DFT results

CaIrO3-type alumina [Cmcm] by r2SCAN0, of the electrons alone, at long wavelengths → birefringence Δn 0.017, optical refractive index 1.767 [measured: Al2O3 (sapphire, R-3c): size of the birefringence = 0.008 (single crystal, at 1053 nm), refractive index = 1.768 (single crystal, at 589.29 nm, 298 K)]
distrontium cuprate [Immm] by HSE06, on the structure from r2SCAN+U, of the electrons alone, at long wavelengths → birefringence Δn 0.331, optical refractive index 2.045